According to LAK on r2SCAN geometries, an In atom (neighbours O at 2.10, 2.13, 2.19, 2.22, 2.26 and 2.27 Å; nearest metal Zn at 3.06 Å; 4.82 Å from the defect) at an O vacancy (charge +1; the missing O was bonded to 3 In and 1 Ga; nearest metals Ga at 1.8 Å, In at 2.3 Å, In at 2.5 Å, In at 2.7 Å and Ga at 3.3 Å) in reduced-density amorphous InGaZnO4 (ρ = 5.53 g cm⁻³) (remark: a learned potential made the glass; this form is never the stable one in HSE06) has an integrated s spin density within the atom's PAW sphere of 0.003 electrons, a l = 1 projected spin population in the atom's PAW augmentation sphere of 0.003 electrons and a spin-up minus spin-down d occupation in the atom's PAW sphere of 0.001 electrons.